The etch step (*Si)2(*SiCl)Si• + CHF3(g) → (*Si)2(*SiCl)SiF + CHF2(g) (the dangling bond taking F from CHF3) on Cl/Si(100)-(2×1) with Cl-Si-Si-Cl dimers (1.18 nm² cell) was studied in HSE06-D3(BJ)//r²SCAN+rVV10 (remark: its electronic state is in doubt; its k-points omit Γ, so the gap may be too wide), where its calculated E_gap (thin slab, incl. surface states, TS) equals 0.44 eV.